M'-type lutetium orthotantalate by MACE-MPA-0+D3(BJ) (machine-learned potential) → bulk modulus B_0 127 GPa
SrBiO3 (No. 148) by MACE-MPA-0 (machine-learned potential) → bulk modulus B_0 102 GPa
Ti3Zr2C2N3 (No. 12) by MACE-MPA-0 (machine-learned potential) → bulk modulus B_0 244 GPa
CaMgLa4Zn6 (No. 139) by GGA-PBEsol → bulk modulus B_0 46 GPa
CaPtZn2 (No. 160) by GGA-PBEsol → bulk modulus B_0 69 GPa
SrCdH4F8 (F222) by GGA-PBEsol → bulk modulus B_0 58 GPa
CdSn4Te5 (No. 87) by PET-OMAD-S (machine-learned potential) → bulk modulus B_0 43 GPa
TiMo5PtAl (Pmm2) by GGA-PBEsol → bulk modulus B_0 242 GPa
γ-tritin tetranitride by r²SCAN → bulk modulus B_0 187 GPa [experimental value: bulk modulus 149 GPa (γ, spinel, equation of state)]
Co4Pd (P-3m1) by r²SCAN → bulk modulus B_0 210 GPa
Ra2TeF2 (No. 139) by GGA-PBEsol → bulk modulus B_0 40 GPa
Ti12Mo2FeNi (No. 65) by PET-OMat-S (machine-learned potential) → bulk modulus B_0 121 GPa
Ni3Ge2 (No. 166) by SevenNet-l3i5 (machine-learned potential) → bulk modulus B_0 141 GPa
Ta4VSi (Amm2) by PET-OMat-S (machine-learned potential) → bulk modulus B_0 185 GPa
Ba2HfNbO6 (No. 225) by GGA-PBEsol → bulk modulus B_0 180 GPa
Mg2Nb2O7 (No. 12) by GGA-PBEsol → bulk modulus B_0 107 GPa
RuOs2P12 (P-1) by GGA-PBEsol → bulk modulus B_0 172 GPa
Cu4TiSiSe2Te4 (No. 8) by MACE-MPA-0 (machine-learned potential) → bulk modulus B_0 40 GPa
BiSbSSe2 (Pm) by rVV10 → bulk modulus B_0 38 GPa
BaSrCoVO6 (No. 216) by SG4 → bulk modulus B_0 183 GPa
SrLaAgSTe2 (Cmcm) by PET-MAD-S 1.6+D3(BJ) (machine-learned potential) → bulk modulus B_0 46 GPa
orthorhombic indium orthovanadate by r²SCAN → bulk modulus B_0 88 GPa [experimental value: bulk modulus 69 GPa (CrVO4-type)]
Rh4Ni3PtGe4 (No. 215) by HSE → bulk modulus B_0 192 GPa
Sn2Ge2SeTe3 (No. 8) by PET-MAD-S 1.6 (machine-learned potential) → bulk modulus B_0 26 GPa